Computed values

Q: What does r²SCAN+rVV10 give for ZrMo2O8 (C2/c) (-0.75% uniaxial strain along [001])?
A: The calculated minimum direct band gap is 3.431 eV.